- amorphous HfO2 with 6.7 OH per nm², Si atom (in CH3Cl2Si; bonded to C and 2 Cl, and to O of the surface) of reacted SiMeCl3 (split into CH3Cl2Si (on O) and Cl (on Hf)), coverage 0.84 per nm²: HSE06 ΔSCF on r2SCAN+rVV10 geometries (remark: not checked against measurements; one small patch, and a learned potential made the glass; other products may be lower) core-level Si 2p3/2 binding-energy shift (relative to Si bonded to C and 3 Cl in gaseous SiMeCl3) -1.85 eV